First-principles data

| formula | space group | case | theory | surface energy σ [J/m^2] |
|---|---|---|---|---|
| CuAg8(0 0 1) slab | P-1 | 18.3 Å film | EAM (force field) | 1.05 |
| CrV(1 1 0) slab | Imma | 7.0 Å film | r2SCAN | 3.37 |